DFT results

PET-OMAD-S (machine-learned potential) predicts that a neutral Ti vacancy (VTi) in TiMo2Si6 (#21) (pure-element reservoirs, 36-atom supercell) has an E_f of 3.27 eV.
MACE-MPA-0 (machine-learned potential) predicts that a neutral Se vacancy (VSe) (next to 2 Bi and 4 Sb) in a sheet of BiSb3Se2Te4 (pure-element reservoirs, 20-atom supercell) has an E_f of 1.38 eV.